DFT (LDA) predicts that a sheet of Mg2MnI6 (P-31m) (2 layers) has an E_vac − E_CBM of 4.34 eV.

DFT-PBEsol gives the TiGeN2O (010) surface (Cc, #9) (thickness t = 9.0 Å) an E_vac − E_CBM of 3.33 eV.

r2SCAN+D4+SOC gives the (100) surface of Fr5HF4 (I4/m) (9.7 Å film) an E_vac − E_CBM of 0.46 eV.

HISS+SOC gives a two-dimensional (2D) nanosheet of scandium tantalate (P2/m, #10) (3-layer stack) an E_vac − E_CBM of 3.93 eV.

r2SCAN+rVV10 predicts that the post-perovskite magnesium metagermanate (110) surface (Cmcm, #63) (thickness t = 10.8 Å) has an E_vac − E_CBM of 3.76 eV.

DFT-PBEsol gives the Ba2TbNbO6 (100) surface (I4/m, #87) (thickness t = 11.9 Å) an E_vac − E_CBM of 2.83 eV.

DFT-r2SCAN gives the BaSr2O3 (100) surface (Immm, #71) (thickness t = 5.5 Å) an E_vac − E_CBM of 1.37 eV.

r2SCAN+rVV10 predicts that the LaNiSb (11-20) surface (P63/mmc, #194) (thickness t = 6.5 Å) has an E_vac − E_CBM of 3.51 eV.

DFT-PBEsol gives the IrSiTe (010) surface (P21/c, #14) (thickness t = 12.5 Å) an E_vac − E_CBM of 4.83 eV.

mBEEF predicts that a two-dimensional (2D) nanosheet of Hf3S2Se2Te2 (C2, #5) (2-layer stack) has an E_vac − E_CBM of 5.16 eV.

DFT (LDA) predicts that the Pb2HgS3 (001) surface (C2/m, #12) (thickness t = 12.0 Å) has an E_vac − E_CBM of 3.99 eV.

DFT-HSE06 predicts that a two-dimensional (2D) nanosheet of GdSI has an E_vac − E_CBM of 3.70 eV.

N12 gives a (10-10) film of CsBr (about 13 Å thick) an E_vac − E_CBM of 1.06 eV.

DFT-r2SCAN predicts that the Mg2AgInSe4 (010) surface (Cm, #8) (thickness t = 8.5 Å) has an E_vac − E_CBM of 4.11 eV.

WC predicts that the SrGaN (100) surface (P4/nmm, #129) (thickness t = 3.8 Å) has an E_vac − E_CBM of 1.63 eV.

DFT-PBEsol gives the (010) surface of InGa2BAs4 (Cm) (9.8 Å film) an E_vac − E_CBM of 4.34 eV.